Simulation summary

Q: What does r2SCAN give for intermetallic MgCu4In (F-43m, #216)?
A: The plasma frequency is 6.92 eV, the rms Fermi velocity is 7.74 ×10⁵ m/s and the resistivity times mean free path is 8.56 ×10⁻¹⁶ Ω m².

Q: What does r2SCAN+rVV10 give for Ag2 As1 S1 Se2 (Cmc21, #36)?
A: The states at the Fermi level per eV per atom of its element (Ag 4d) is 0.12, the states at the Fermi level per eV per atom of its element (As 4s) is 0.13, the states at the Fermi level per eV per atom of its element (As 4p) is 0.11, the states at the Fermi level per eV per atom of its element (Se 4p) is 0.41 and the states at the Fermi level per eV per atom of its element (S 3p) is 0.28.

Task: estimate the r2SCAN+rVV10 result for NaTl2CdCl5 (Cmc21).
Answer: calculated band gap 3.3 eV

Task: estimate the r2SCAN+rVV10 result for (C6H18N2)Cl2 (P-1, #2).
Answer: electron effective mass 1.10 m_e